DFT results

Q: What does PBEsol give for Cd₂SeO (P4̄m2) (remark: doubtful: the cell and its end members may not have kept one structure)?
A: The energy of mixing from CdSe and CdO in the F-43m structure is 85.28 meV/atom.